Calculated properties

gas-phase dissociation Ir(C5Me5)(C2H4)⁻ → Ir(C2H4) + C5Me5⁻ | ωB97M-V//ωB97X-D3(BJ) (remark: not checked against measurements) | dissociation energy D_0: 3.42 eV
low-density amorphous structure of InGaZnO4 at 5.24 grams per cubic centimetre, O atom (bonded to 1 In, 1 Ga and 2 Zn; 2.82 Å from the defect) at an O vacancy (charge 0; the missing O was bonded to 1 In, 1 Ga and 1 Zn; nearest metals Ga at 1.5 Å, In at 1.9 Å, Zn at 3.0 Å, Zn at 3.4 Å and Zn at 3.7 Å) | HSE06 on r2SCAN geometries (remark: such values missed their lab check; a learned potential made the glass) | ¹⁷O QCC (C_Q): 1.01 MHz
CHF3 adsorbed on bare NiAl(110), coverage 1.08 per nm², intact | r2SCAN+rVV10 | surface deformation energy: 0.00 eV | E_def(adsorbate): 0.00 eV | interaction energy between the deformed adsorbate and the deformed surface: -0.21 eV | nonlocal dispersion contribution to the adsorption energy: -0.13 eV | adsorption ΔZPE: 0.01 eV | highest-frequency harmonic mode of the adsorbate: 3075 cm-1
an isolated pair of neutral K and Tl atoms, lowest electronic state found, relative to the separate atoms | scalar-relativistic MP2 (remark: not checked against measurements) | pair potential V(r) at r = 0.9 Å: 274.5 eV
monoclinic HfO2 in P21/c, interstitial Cu, net spin 1 μB at charge 0 and 0 μB at charge -1 | DD-r2SCAN (remark: one charge is never the lowest (negative U); such values missed their lab check) | relaxation energy in charge state 0, from the equilibrium geometry of charge state -1: 1.03 eV | Huang–Rhys factor on the q = 0 potential energy surface, starting from the q = -1 structure: 28 | effective phonon frequency ħΩ for charge state 0 in the 0/-1 configuration coordinate diagram: 30 meV | relaxation energy in charge state -1, from the equilibrium geometry of charge state 0: 0.99 eV | Huang–Rhys factor on the q = -1 potential energy surface, starting from the q = 0 structure: 26 | effective phonon frequency ħΩ for charge state -1 in the 0/-1 configuration coordinate diagram: 31 meV
low-temperature Ni3Sn2, at the r2SCAN equilibrium geometry, lattice constants ordered b < a < c | PBEsol | ballistic-limit conductance per cross-sectional area, current crossing the (001) plane: 0.426 ×10¹⁵ S/m² | ballistic-limit conductance per cross-sectional area, current crossing the (100) plane: 0.660 ×10¹⁵ S/m² | ballistic-limit conductance per cross-sectional area, current crossing the (010) plane: 0.485 ×10¹⁵ S/m² | ballistic-limit conductance per cross-sectional area, current crossing the (110) plane: 0.529 ×10¹⁵ S/m² | ballistic-limit conductance per cross-sectional area, current crossing the (101) plane: 0.576 ×10¹⁵ S/m² | ballistic-limit conductance per cross-sectional area, current crossing the (011) plane: 0.465 ×10¹⁵ S/m²
NH3 adsorbed on Al/Rh-terminated RhAl(110) | detailed balance with unit sticking on rev-vdW-DF2 (remark: this method missed its lab check on binding energies) | log10(k_des/s⁻¹) at 200 °C: 7.0 | log10(k_des/s⁻¹) at 300 °C: 8.4 | log10(k_des/s⁻¹) at 400 °C: 9.3
tetragonal PTO in P4mm, Mg at an interstitial site (Mg_i) | DD-RSH-CAM | shortest Mg–O separation, defect charge +2: 1.92 Å | shortest Mg–O separation, defect charge +1: 1.92 Å
clean RuAl(110) surface, C atom (bonded to O and S, and to 2 Ru of the surface) of intact adsorbed COS, surface coverage 1.00 nm⁻² | r2SCAN on r2SCAN+rVV10 geometries (remark: at best metastable, as a reacted form is lower) | Bader effective charge of carbon in the ground state: 0.34 e | final-state Bader charge of C, including the core-hole charge: -0.41 e | gain in QTAIM electron population of the adsorbate due to the core hole (exaggerates the charge transfer): 1.05
C6* (ring) → C6* (chain) on Rh(111), chain-C6: a chain of bare carbon atoms, ring-C6: a ring of bare carbon atoms | harmonic transition-state theory on r2SCAN+rVV10//rev-vdW-DF2 (remark: the same calculation in rev-vdW-DF2 missed its lab check on barriers; the slab's lower magnetic state isn't used) | log10 of the forward rate coefficient in s⁻¹ at 200 °C: 1.8 | log10 of the forward rate coefficient in s⁻¹ at 300 °C: 4.0 | log10 of the forward rate coefficient in s⁻¹ at 400 °C: 5.5 | log10(k_rev/s⁻¹) at 300 °C: -2.1
amorphous SiO2 surface bearing 4.1 OH groups per nm², bis(cyclopentadienyl)ruthenium adsorbed on a full inhibitor layer of acetic acid (bound by AcOH + OH* → C2H3O2* + H2O; 3.4 per nm²), lateral cell area: 1.45 nm² | rev-vdW-DF2//r2SCAN+rVV10 (remark: not checked against measurements; one patch of a glass that a learned potential made; the slab has a lower form) | molecular adsorption energy (negative if bound): -0.59 eV
gaseous TaO(NH2), name: amidooxotantalum | ωB97M-V//ωB97X-D3(BJ) (remark: spin-contaminated) | singlet-to-triplet electronic energy change: 0.41 eV
rock salt Ga0.75Sc0.25N with Gd on 2.08% of the cation sites, stress-free, one quasi-random Ga35Sc12GdN48 cell | r2SCAN (remark: the same calculation in r2SCAN+rVV10 missed its lab check) | energy above the wurtzite phase: 519.8 meV per formula unit
decomposition of CO* into C* and O* over Mo(110) with a pre-existing adlayer of 7.1 CO/nm², simulation cell of 1.12 nm² in the surface plane | harmonic transition-state theory on RPBE//rev-vdW-DF2 (remark: the layer rearranges into a higher form than its reference, and a lower one may exist; the barrier may be too high, as the path starts above the reactants' lowest state) | log10(k_rev/s⁻¹) at 300 °C, per site at unit coverages: -8.6
bare Ru(0001), reaction Ta(NMe2)5 → Ta(NMe2)4* + NMe2* (dissociative adsorption), 1.01 nm² cell | rev-vdW-DF2//r2SCAN+rVV10 (remark: not checked against measurements; other bonds change too) | E_rxn (product vs. separated reactants): -1.84 eV
fluorite calcium fluoride, Cl at an interstitial site (Cl_i), chemical potentials referenced to the elemental phases | r2SCAN with HSE06 band edges (remark: a lower state may be missing; not checked against measurements) | energy of defect formation with the Fermi level at the gap centre: 1.66 eV | ground-state defect charge for E_F − E_V = E_g/2: -1 e